First-principles data

Compound; Case; Theory; Remark; Formation energy of the Mo self-interstitial [eV]
Mo self-diffusion along the coincidence interface of Mo(110) with Ti(0001); 15:14 coincidence cell, rotation angle 0.4°, Ti strained by 1.4% and -0.6%; RPBE; "the same calculation in r2SCAN missed its lab check; an idealized interface; may depend on the cell's width; metastable, as the host can rebuild around the defect; the interface's composition is only metastable; not relaxed in its magnetic state"; -0.61
Mo self-diffusion along the coincidence interface of Mo(110) with bcc Ta(110); 9:8 coincidence cell, rotation angle 19.5°, Ta strained by 1.1% and 1.1%; PBEsol; "the same calculation in r2SCAN missed its lab check; an idealized interface; metastable, as the host can rebuild around the defect; the defect probably lies lower away from the interface; an atom of the conductor has entered the other material"; 7.98